crystal; system; functional; remark; transition level above valence band of Si0.75Ge0.25 (0/-1) [eV]; transition level above valence band of Si0.75Ge0.25 (-1/-2) [eV]
interstitial O near the interface of SiO2 on Si0.75Ge0.25(110) strained to Si; Si0.75Ge0.25, 0.3 Å from interface 1, bonding to Si: 2 at charge 0, 2 at charge -2; r2SCAN; "one site in one model; one charge is only metastable; its rebonding leaves an atom further out short of a bond; the same calculation in HSE06 missed its lab check"; 3.56; 0.72